Computed values

crystal & symmetry & case & functional & remark & result \\
\hline
BaIrIn4 & Pmma & Hg substituting for In (next to 2 Ir), 1 in 16 & DFT (LDA) & doubtful: it includes the strain energy of another functional's geometry & substitutional energy 0.27 eV \\
CaFeO2 & P4/mmm & - & PBEsol+DMFT & - & theoretical band gap 3.08 eV \\
In2Al3P5 & C2 & (100) surface, 4.4 Å film & HSEsol & - & ionization energy 5.17 eV \\
cubic Cr1 Ir3 & Pm$\bar{3}$m, No. 221 & substitutional Nb impurity at the Ir site (Nb$_\text{Ir}$), 16.7% Nb doping & DFT-PBEsol & - & density of states N(E) averaged over approximately E$_F$ ± 0.4 eV 0.859 states/eV per atom; spin polarization around the Fermi energy 24.02 %; total magnetic moment per cell 1.863 μB; largest atomic spin magnetic moment 1.262 μB \\
Mo2S3Te & Pmc21 & neutral Mo-on-Te antisite, 24-atom cell & DFT-r2SCAN & - & total magnetic moment per cell 2 μB; largest atomic spin magnetic moment 1.996 μB \\
monoclinic C9 Mo8 Sr1 & Cc, No. 9 & dopant pair: middle & HSE12 & doubtful: it includes the strain energy of another functional's geometry & defect pairing energy (negative when pairing is favourable) -0.763 eV \\
tetragonal Pb8 Te1 & I4/mmm, No. 139 & (001)-oriented surface, 10.0 Å thick film & DFT-r2SCAN & - & electron work function 3.86 eV \\
monoclinic Ga1 Ge2 Na5 & P2$_1$/m, No. 11 & (001)-oriented surface, 8.1 Å thick film & WC & - & ionization energy 2.23 eV \\
rhombohedral Cu2 Mg4 Zn1 & R$\bar{3}$m, No. 166 & (0001)-oriented surface, 14.1 Å thick film & HSEsol & - & theoretical band gap 0.00 eV \\
rhombohedral Co1 Ir3 Ti2 & R$\bar{3}$m, No. 166 & - & r2SCAN-L & - & density of states N(E) averaged over approximately E$_F$ ± 0.4 eV 1.333 states/eV per atom \\
tetragonal Cu4 Mn1 Pd4 & I4/mmm, No. 139 & - & DFT-PBEsol & - & atomic volume 13.0 Å^3/atom \\
tetragonal Hf1 Mo1 N1 & P4/nmm, No. 129 & substitutional Zr impurity at the Hf site (Zr$_\text{Hf}$), 12.5% Zr doping & r2SCAN+SOC & - & density of states N(E) averaged over approximately E$_F$ ± 0.4 eV 0.383 states/eV per atom \\
SiP & - & neutral P vacancy in a sheet, 64-atom cell, P-rich & DFT-PBEsol & doubtful & defect formation energy 2.67 eV \\
WCo3 & Pmmn & (100) surface, 8.1 Å film & DFT-r2SCAN & - & surface energy γ 2.75 J m-2 \\
monoclinic Ba4 I4 Te1 & C2/m, No. 12 & (001)-oriented surface, 10.3 Å thick film & HISS+SOC & - & theoretical band gap 0.00 eV \\
monoclinic Ag1 Na3 Ra2 S8 Si2 & P2, No. 3 & - & PET-MAD-S 1.6 (machine-learned potential) & - & G$_H$ 16.45 GPa; Hill-averaged Young's modulus 43.25 GPa; highest zone-center phonon frequency of the computed cell 500.9 cm⁻¹; isotropic Poisson ratio (VRH) 0.315; isotropic aggregate V$_P$ 3.963 km s⁻¹; shear sound speed (polycrystalline) 2.062 km s⁻¹ \\
rhombohedral Ga2 In3 P1 Sb4 & R3m, No. 160 & substitutional Bi impurity at the Sb site (Bi$_\text{Sb}$) (site 2 of 4), 1 in every 16 substituted & HSE12 & - & density of states N(E) averaged over approximately E$_F$ ± 0.4 eV 0.048 states/eV per atom \\
hexagonal Ir1 La1 & P6$_3$/mmc, No. 194 & substitutional Ba impurity at the La site (Ba$_\text{La}$), 1 in every 16 substituted & DFT-PBEsol & - & substitutional energy 1.68 eV \\
orthorhombic Nb1 Ni1 Ti1 & Ima2, No. 46 & - & DFT-PBEsol & - & Debye temperature from elastic constants 347.3 K \\
tetragonal Al1 Ge2 Pd7 & I4/mmm, No. 139 & - & optPBE-vdW & doubtful: it includes the strain energy of another functional's geometry & formation energy per atom -0.50 eV/atom \\
trigonal Ir3 Mg2 Sb1 & P$\bar{3}$m1, No. 164 & (10$\bar{1}$0)-oriented surface, 15.3 Å thick film & DFT-HSE06 & - & density of states N(E) averaged over approximately E$_F$ ± 0.2 eV 0.291 states/eV per atom \\
orthorhombic Ge1 Y2 Zn3 & Fmmm, No. 69 & neutral Ge vacancy defect (Vac$_\text{Ge}$), 36-atom simulation cell & DFT-PBEsol & - & density of states N(E) averaged over approximately E$_F$ ± 0.4 eV 0.568 states/eV per atom \\
rhombohedral Se1 Si3 Te3 Y8 & R$\bar{3}$m, No. 166 & neutral Si vacancy defect (Vac$_\text{Si}$), 30-atom simulation cell & DFT-PBEsol & - & density of states N(E) averaged over approximately E$_F$ ± 0.4 eV 0.494 states/eV per atom \\
orthorhombic Fe5 Ga1 & Cmmm, No. 65 & (100)-oriented surface, 3.9 Å thick film & DFT-r2SCAN & - & net magnetic moment μ 2.31 μ_B/atom \\